1. added Na atom in a-LaAlO₃, EF halfway between the valence and conduction band edges: HSE06 on r2SCAN geometries (remark: not checked against measurements; a learned potential made the glass) most stable charge state 1 e
2. added Ni atom in a-SiO₂, EF halfway between the valence and conduction band edges: DD-PBE0 on r2SCAN geometries (remark: not checked against measurements; a learned potential made the glass) most stable charge state 1 e
3. extra molybdenum atom in fluorosilicate glass (SiOF) with F content of 7%, EF halfway between the valence and conduction band edges: DFT-r2SCAN (remark: not checked against measurements; the glass is a bond-switching model) most stable charge state 1 e
4. an extra Ru atom in borosilicate glass with four B to 15 Si, Fermi level at mid-gap: DD-PBE0 on r2SCAN geometries (remark: not checked against measurements; the glass is a bond-switching model) most stable charge state 1 e
5. added Li atom in hydrogenated amorphous silicon carbide with 42% H (SiC:H), EF halfway between the valence and conduction band edges: DFT-r2SCAN (remark: not checked against measurements; the glass is a bond-switching model) most stable charge state 1 e
6. an extra Li atom in amorphous TiO2, Fermi level at mid-gap: DFT-r2SCAN (remark: not checked against measurements; a learned potential made the glass) most stable charge state 1 e
7. an extra Cs atom in amorphous Si3N4, Fermi level at mid-gap: r2SCAN+rVV10 on r2SCAN geometries (remark: not checked against measurements; a learned potential made the glass; the guest binds to a flaw of the glass in some cells) most stable charge state 1 e
8. added Li atom in a-Si₄O₅N₂, EF halfway between the valence and conduction band edges: DD-PBE0 on r2SCAN geometries (remark: not checked against measurements; a learned potential made the glass) most stable charge state 1 e
9. added Al atom in a-LaAlO₃, EF halfway between the valence and conduction band edges: DD-PBE0 on r2SCAN geometries (remark: not checked against measurements; a learned potential made the glass) most stable charge state 3 e
10. Si (silicon) (Fd-3m, no. 227), interstitial B at the perfect 60° dislocation, Burgers vector 1/2⟨110⟩, line along ⟨110⟩, glide plane (111), core structure: glide set, with a 5/7 ring and its core atoms paired along the line, one defect per 15.4 Å of line: HSE06 on r2SCAN geometries (remark: not checked against measurements) most stable charge state at the dislocation core with the Fermi level at mid-gap -1 e, equilibrium charge state q in the bulk for EF = E_VBM + Eg/2 1 e, +1/-1 charge-state transition energy at the dislocation core, referenced to the bulk valence band edge 0.39 eV, charge transition level ε(+1/-1) in the bulk, relative to the VBM 0.89 eV
11. SiC (P63mc), interstitial Na at the C core of the basal 30° Shockley partial, 4H polytype, Burgers vector 1/3⟨1-100⟩, line along ⟨11-20⟩, glide plane (0001), core structure: glide set, with its core atoms paired along the line, one defect per 12.3 Å of line: HSE06 on r2SCAN geometries (remark: not checked against measurements) most stable charge state at the dislocation core with the Fermi level at mid-gap 1 e, equilibrium charge state q in the bulk for EF = E_VBM + Eg/2 1 e, +1/-1 charge-state transition energy at the dislocation core, referenced to the bulk valence band edge 2.28 eV
12. interstitial Sn atom in sp²-bonded a-BN, EF halfway between the valence and conduction band edges: HSE06 on r2SCAN geometries (remark: not checked against measurements; the glass is a bond-switching model; no lower charge was tried; this method may prefer other sites) most stable charge state 2 e
13. interstitial K in p-OSG (SiCOH), CH3/Si = 2/3, EF halfway between the valence and conduction band edges: DFT-r2SCAN (remark: not checked against measurements; the glass is a bond-switching model) most stable charge state 1 e
14. single In interstitial in a-C:H with 36% H content, EF halfway between the valence and conduction band edges: HSE06 on r2SCAN geometries (remark: not checked against measurements; the glass is a bond-switching model; the cell was lower at charge 0, which isn't counted) most stable charge state 1 e
15. an extra Y atom in hydrogenated amorphous silicon nitride (SiN:H) with 20% H, Fermi level at mid-gap: DD-PBE0 on r2SCAN geometries (remark: not checked against measurements; the glass is a bond-switching model) most stable charge state 1 e
16. added Al atom in a-La₂Si₂O₇, EF halfway between the valence and conduction band edges: PBEsol on r2SCAN geometries (remark: not checked against measurements; a learned potential made the glass) most stable charge state 3 e
17. interstitial Na atom in sp²-bonded a-BN, EF halfway between the valence and conduction band edges: DFT-r2SCAN (remark: not checked against measurements; the glass is a bond-switching model) most stable charge state 1 e
18. an extra Li atom in amorphous Ga2O3, Fermi level at mid-gap: r2SCAN+rVV10 on r2SCAN geometries (remark: not checked against measurements; a learned potential made the glass) most stable charge state 1 e
19. one excess Al atom in amorphous Si-rich silicon nitride (SiN) hydrogenated to 13 at.% H, EF halfway between the valence and conduction band edges: HSE06 on r2SCAN geometries (remark: not checked against measurements; the glass is a bond-switching model) most stable charge state 1 e
20. an extra La atom in amorphous AlN, Fermi level at mid-gap: DD-PBE0 on r2SCAN geometries (remark: not checked against measurements; a learned potential made the glass) most stable charge state 1 e
21. interstitial Na atom in organosilicate glass (SiCOH) with CH3:Si = 1:1, EF halfway between the valence and conduction band edges: HSE06 on r2SCAN geometries (remark: not checked against measurements; the glass is a bond-switching model) most stable charge state 1 e
22. an extra Li atom in amorphous ZnSnO3, Fermi level at mid-gap: PBEsol on r2SCAN geometries (remark: not checked against measurements; a learned potential made the glass) most stable charge state 1 e
23. added La atom in hydrogenated amorphous silicon carbide with 42% H (SiC:H), EF halfway between the valence and conduction band edges: HSE06 on r2SCAN geometries (remark: not checked against measurements; the glass is a bond-switching model) most stable charge state 1 e
24. GaP (F-43m), Sn on Ga's site at the Ga core of the Lomer edge dislocation, Burgers vector 1/2⟨110⟩, line along ⟨110⟩, glide plane (001), core structure: 5/7 ring, one defect per 15.4 Å of line: HSE06 on r2SCAN geometries (remark: not checked against measurements; the crystal between the cell's cores is strongly sheared) most stable charge state at the dislocation core with the Fermi level at mid-gap 1 e, equilibrium charge state q in the bulk for EF = E_VBM + Eg/2 1 e
25. added Na atom in a-Si:H (H content 10 at.%), EF halfway between the valence and conduction band edges: DFT-r2SCAN (remark: not checked against measurements; a learned potential made the glass) most stable charge state 1 e
26. an extra Li atom in organosilicate glass (SiCOH) with CH2 as a quarter of its bridges, Fermi level at mid-gap: r2SCAN+rVV10 on r2SCAN geometries (remark: not checked against measurements; the glass is a bond-switching model) most stable charge state 1 e
27. added indium atom in amorphous SiO₂ with OH/Si = 1/6, EF halfway between the valence and conduction band edges: DFT-r2SCAN (remark: not checked against measurements; the glass is a bond-switching model) most stable charge state 1 e
28. GaAs (gallium arsenide) (F-43m, no. 216), Mg_Ga at the As core of the 30° Shockley partial dislocation, Burgers vector 1/6⟨112⟩, line along ⟨110⟩, glide plane (111), core structure: glide set, with its core atoms paired along the line, one defect per 16.0 Å of line: HSE06 on r2SCAN geometries (remark: not checked against measurements) most stable charge state at the dislocation core with the Fermi level at mid-gap -1 e, equilibrium charge state q in the bulk for EF = E_VBM + Eg/2 -1 e
29. a-SiOₓ, x = 1.5, with a single Zn interstitial, EF halfway between the valence and conduction band edges: DFT-r2SCAN (remark: not checked against measurements; the glass is a bond-switching model; no lower charge was tried) most stable charge state 0.00 e
30. added Ge atom in a-SiO₂, EF halfway between the valence and conduction band edges: PBEsol on r2SCAN geometries (remark: not checked against measurements; a learned potential made the glass; no lower charge was tried) most stable charge state 0.00 e
31. interstitial K in a-SiN:H with 20 at.% H, EF halfway between the valence and conduction band edges: DD-PBE0 on r2SCAN geometries (remark: not checked against measurements; the glass is a bond-switching model; the guest binds to a flaw of the glass in some cells) most stable charge state 1 e
32. GaN (P63mc), interstitial F at the threading screw (c-type) dislocation, Burgers vector [0001], line along [0001], lowest core structure found, one defect per 10.4 Å of line: HSE06 on r2SCAN geometries (remark: not checked against measurements) most stable charge state at the dislocation core with the Fermi level at mid-gap 1 e, equilibrium charge state q in the bulk for EF = E_VBM + Eg/2 -1 e, +1/-1 charge-state transition energy at the dislocation core, referenced to the bulk valence band edge 2.23 eV, charge transition level ε(+3/+2) in the bulk, relative to the VBM 0.51 eV, charge transition level ε(+2/-1) in the bulk, relative to the VBM 0.94 eV